DFT results

| Crystal | Symmetry | Case | Functional | Result |
|---|---|---|---|---|
| orthorhombic CrGaZnO4 | Imma | - | r²SCAN+U | volume 10 Å³/atom |
| monoclinic W2AlLiO8 | P2 | - | r2SCAN | formation energy -2.5 eV/atom |
| orthorhombic NbCuTl2Se4 | Fddd | - | r²SCAN+rVV10 | volume 28 Å³/atom |
| monoclinic NiCoW2Si2 | P21/m | - | r2SCAN | formation energy -0.4 eV/atom |
| orthorhombic FeCuGeO4 | Imma | - | r²SCAN+rVV10 | formation energy -1.4 eV/atom |
| rhombohedral Zn11Ni6Lu2 | R32 | - | r2SCAN | net magnetic moment 0.0 μB/atom |
| tetragonal Os2UY2 | P4/mbm | - | r2SCAN | formation energy -0.3 eV/atom |
| tetragonal NpAsTe | P4/nmm | - | PBE | volume 25 Å³/atom |
| monoclinic BeTlF3 | Cm | spin-restricted | r²SCAN+rVV10 | density 5.43 g/cm³; cohesive energy 4.66 eV/atom |
| Li5GeN3 | C2/m | - | HSE06 | calculated least direct gap 3.82 eV |
| monoclinic BeSrGeO4 | Cc | - | HSE06 | formation energy -2.5 eV/atom |
| Ba2SbH | I-42d | - | PBE | net magnetic moment 0.0 μB/atom |